[GGA-PBEsol] monoclinic Sr₃Mg₂Al₄ (C2/m): volume = 27.5 Å³/atom
[PBEsol+SOC] tetragonal MgAl₂O₄ (I4₁/amd), As_Mg defect, substitution level 1/4: net spin moment of the cell = 0.999 μB, largest spin moment on one atom = 0.385 μB, largest orbital moment on one atom, in size = 0.018 μB
[PET-OMat-S (machine-learned potential)] tetragonal ScZrSe (P4/nmm): bulk modulus = 76 GPa
[r²SCAN] L12 CoPt₃, Nb_Co defect, doped with 11.1% niobium: density of states within about 0.4 eV of the Fermi level = 0.778 states/eV per atom, spin polarisation near the Fermi level = -14.33 %, net spin moment of the cell = 24.07 μB, largest spin moment on one atom = 2.255 μB
[r²SCAN] orthorhombic ordered Sn₀.₅Ge₀.₂Si₀.₃ (Imm2), neutral Va_Ge defect (site 1 of 2), simulation box of 30 atoms: density of states within about 0.4 eV of the Fermi level = 0.193 states/eV per atom
[EAM (force field)] tetragonal Ta₄FeCo(100) surface (I422), 9.0 Å thin film: surface energy = 2.51 J/m2
[r²SCAN] rhombohedral Sc₈C₃NS₃ (R3̄m), neutral C_S defect, simulation box of 30 atoms: mean outward shift of the defect site's first shell of neighbours = -0.203 Å, largest shift of a host atom = 0.223 Å
[HSE] tetragonal YPt₅Al₂(100) surface (I4/mmm), 4.1 Å thin film: work function = 4.33 eV
[HSE] tetragonal TiZn(101) surface (P4/mmm), 18.0 Å thin film: work function = 4.36 eV
[GGA-PBEsol] ZrPdIn₂, (001) film, thickness ≈ 10 Å, indices referred to the ordered cell, Tl substituted for the outermost In: work function = 4.15 eV
[HSE] tetragonal Fe₂ZnAl (P4/mmm): calculated band gap = 0.00 eV
[r²SCAN] tetragonal SiS₂ (I4̄2d), Pb_Si defect, doped with 25% lead: calculated gap between filled and empty levels = 1.616 eV
[GGA-PBEsol] orthorhombic ordered ZnSe₀.₄Te₀.₆ (Imm2): hole mass (harmonic mean over directions) = 0.364 m_e, shear modulus (Hill average) = 25.73 GPa, Young's modulus (Hill average) = 66.80 GPa, Poisson's ratio (Hill average) = 0.298, longitudinal speed of sound in a polycrystal = 3.983 km/s
[optPBE-vdW] orthorhombic ordered Cd₀.₄Zn₀.₆S₀.₄Se₀.₆ (Imm2): calculated widest gap near the Fermi level = 0.958 eV, calculated gap between filled and empty levels = 0.958 eV
[r²SCAN] tetragonal Ti₄TaN₄ (I4/m), neutral Va_Ti defect, simulation box of 36 atoms: mean outward shift of the defect site's first shell of neighbours = 0.056 Å, largest shift of a host atom = 0.087 Å
[HSE] orthorhombic CoCuPt₂NiAl₅ (Amm2): energy of formation = -0.75 eV/atom
[PBEsol+D3(BJ)] tetragonal ordered AlP₀.₂Sb₀.₈ (I4̄), neutral Va_Al defect (next to 4 Sb), simulation box of 40 atoms (remark: doubtful: the moment doesn't fit the electron count, so bands are partly filled on this k-mesh): net spin moment of the cell = 0.748 μB, largest spin moment on one atom = 0.050 μB
[DFT-LDA] rhombohedral LaHCl₂ (R3m), sheet, thickness of 2 layers: calculated smallest direct gap = 4.138 eV
[HSE] monoclinic MgNi₅AsP (C2/c): energy of formation = -0.39 eV/atom
[BEEF-vdW] rhombohedral Ti₂InS (R3m): density of states within about 0.2 eV of the Fermi level = 0.804 states/eV per atom, mean Fermi velocity = 2.527 10⁵ m/s
[HSE] orthorhombic Mg₃IrCu(100) surface (Cmcm), 4.4 Å thin film (remark: doubtful): density of states within about 0.2 eV of the Fermi level = 0.511 states/eV per atom
[HSE03] monoclinic Ba₂GeO₂Te₂(010) surface (P2₁/m), 15.9 Å thin film: calculated smallest direct gap = 1.710 eV
[r²SCAN] Sc3Ru2Au (P4/mmm), neutral Sc vacancy (13-fold site), 24-atom cell: mean outward shift of the defect site's first shell of neighbours = -0.038 Å, largest shift of a host atom = 0.148 Å
[GGA-PBEsol] D019 MoCo₃, In_Mo defect, substitution level 1/6: substitution energy = 1.47 eV
[HISS] tetragonal Ir₃Rh(100) surface (I4/mmm), 5.7 Å thin film: calculated band gap = 0.00 eV
[N12] orthorhombic MnBiS₂Cl (Pnma), neutral S_Bi defect, supercell size: 40 atoms, reference: pure elements (remark: not the ground state; doubtful: it includes the strain energy of another functional's geometry): defect formation energy = 2.14 eV
[optB86b-vdW] cubic Cr₂FeAl (F4̄3m) (remark: doubtful: it includes the strain energy of another functional's geometry): energy of formation = -0.06 eV/atom
[HISS] Ir2Ni8Zn (C2/m), (001) surface, 10.9 Å film: density of states within about 0.2 eV of the Fermi level = 0.224 states/eV per atom, spin polarisation near the Fermi level = 19.80 %, largest spin moment on one atom = 1.131 μB
[HSE] Ta4C2SbAs (P-6m2), Ge substituting for As, 1 in 4: substitution energy = 0.63 eV
[GGA-PBEsol] In6N2P3Sb (Pm), S substituting for P (site 2 of 3), 1 in 6: density of states within about 0.4 eV of the Fermi level = 0.181 states/eV per atom
[mTASK] hexagonal Ni₃Al(0001) surface (P6₃/mmc), 8.1 Å thin film: density of states within about 0.2 eV of the Fermi level = 0.738 states/eV per atom, spin polarisation near the Fermi level = -60.58 %, largest spin moment on one atom = 0.566 μB
[HSE06+D3] Mo3S3SeTe2 (Cm): calculated band gap = 1.24 eV